First-principles data

With PET-OMAD-S (machine-learned potential), we obtain for Hf$_2$TiPd$_4$Bi$_4$ (Pm) a formation energy of -0.40 eV per atom.
With PET-OMat-S (machine-learned potential), we obtain for Ta$_3$Pt$_5$ (Cmmm) a formation energy of -0.60 eV per atom.